Q: What does HSE give for HoPtSb (F-43m) (remark: 4f levels left out)?
A: The calculated least direct gap is 0.73 eV.

Q: What does r²SCAN give for monoclinic Sc₄Pt₂Ga₅ (P2/m)?
A: The bulk modulus is 96 GPa.

Task: estimate the r2SCAN+U result for monoclinic La₅V₂O₁₂ (C2).
Answer: electron density of states mass 8.1 m_e, effective density of conduction states at 300 K 5.8e+20 per cm³, distance to the next conduction band of its spin 0.01 eV, distance to the conduction bottom of the other spin 0.07 eV, hole mass 5.9 m_e and hole density of states mass 5.0 m_e

Task: estimate the r2SCAN+U shifted to the HSE06 gap result for monoclinic LaY₃Ti₄O₁₂ (Pm).
Answer: refractive index at 589 nm (along b) 2.33, refractive index at 589 nm (at 42° from a) 2.50 and refractive index at 589 nm (at 42° from c) 2.59

Q: What does r²SCAN give for orthorhombic Ni₂Pt (Immm)?
A: The resistivity times mean free path along worst axis is 6.60 ×10⁻¹⁶ Ω m² and the spin polarisation of current is 21 %.

Q: What does r2SCAN+rVV10 shifted to the HSE06 gap give for orthorhombic Cs₂PtBr₃Cl (Amm2)?
A: The refractive index at long wavelengths is 1.76, the electronic permittivity is 3.10, the refractive index at 589 nm is 1.80, the birefringence at long wavelengths is 0.173, the birefringence at 589 nm is 0.199 and the Abbe number is 27.

Task: estimate the r²SCAN result for Sr4N2Se (Cmcm).
Answer: elastic constant (C44) 29.3 GPa, elastic constant (C55) 25.1 GPa and elastic constant (C66) 25.9 GPa

Task: estimate the r2SCAN+U result for rhombohedral CoMn₃O₈ (R-3m).
Answer: other spins edge below the valence band top 0.11 eV and other spins edge above the conduction band bottom 0.26 eV

Q: What does r2SCAN+U give for monoclinic Tl₂UBr₂Cl₄ (C2/m)?
A: The formation energy is -1.61 eV/atom.

Q: What does r²SCAN give for rhombohedral CuCoS₂ (R-3m)?
A: The volume is 16.1 Å³/atom.

Q: What does HSE give for tetragonal LiSrAgGeS₄ (I-4)?
A: The calculated band gap is 2.44 eV.

Q: What does r²SCAN give for YHfCu2Sn2 (P-3m1)?
A: The interband ε2 (3 eV) is 13 and the interband ε2 (5 eV) is 11.

Q: What does r²SCAN give for NaCdInF6 (P42nm)?
A: The calculated band gap is 4.73 eV.

Q: What does r²SCAN give for orthorhombic Ba₆Cu₂Al (Immm)?
A: The states at the Fermi level is 0.80 per eV per atom.

Task: estimate the r²SCAN result for Zr2Rh4Ga3 (C2/m).
Answer: formation energy -0.81 eV/atom

Q: What does r²SCAN give for tetragonal HfCo₂Au (P4/mmm)?
A: The magnetisation is 0.19 T and the spin polarisation at Fermi level is -71 %.

Task: estimate the r²SCAN result for tetragonal TiNb₄Ir₅ (P4/mmm).
Answer: unscreened plasma energy of free electrons 6.30 eV, least unscreened plasma energy over polarisations 5.27 eV, lowest plasmon 13.27 eV, sunlight absorbed by an opaque piece 38 %, daylight through a 10 nm film 13 % and width of hyperbolic range 0.00 eV

Q: What does r²SCAN give for orthorhombic La₃Y₂In₃ (Immm)?
A: The width of hyperbolic range is 0.00 eV and the mean interband ε2 from 800 to 2500 nm is 33.

Task: estimate the r²SCAN result for hexagonal Sc₆MnSb₂ (P-62m).
Answer: reflectance (450 nm) 35 %, reflectance (550 nm) 41 %, reflectance (633 nm) 46 % and reflectance (650 nm) 46 %

Q: What does r2SCAN+U give for triclinic Cr₄O₇ (P-1)?
A: The formation energy is -2.20 eV/atom.

Q: What does r²SCAN give for tetragonal Ti₄NiAl₁₁ (P4mm)?
A: The field gradient Vzz (Ni) is 4.80 ×10²¹ V/m², the field gradient's asymmetry (Ni) is 0.00, the quadrupole coupling size (Ni) is 18.8 MHz and the highest NQR line (Ni) is 9.39 MHz.

Q: What does r²SCAN give for CsNpWO6 (Imma)?
A: The volume is 17.4 Å³/atom.

Q: What does r²SCAN give for tetragonal Ca₂InSn (P4/mmm)?
A: The absorption of a small sphere in water (400 to 700 nm) is 24 μm²/μm³ and the absorption of a small sphere in water (700 to 1350 nm) is 5.1 μm²/μm³.

Q: What does r²SCAN give for tetragonal La₄Mg₃Ga (P4/mmm)?
A: The states at the Fermi level per eV per atom of its element (La 5d) is 1.37, the states at the Fermi level per eV per atom of its element (La 4f) is 0.13, the states at the Fermi level per eV per atom of its element (Ga 4s) is 0.046 and the states at the Fermi level per eV per atom of its element (Ga 4p) is 0.49.